DFT results

At the LDA on PBEsol geometries level, randomly placed Si vacancies in TiSi2 [Cmcm] (12.1 per 100 lattice sites, or 18% of the Si sites) shows a DOS at E$_F$ of 0.58 states/(eV atom).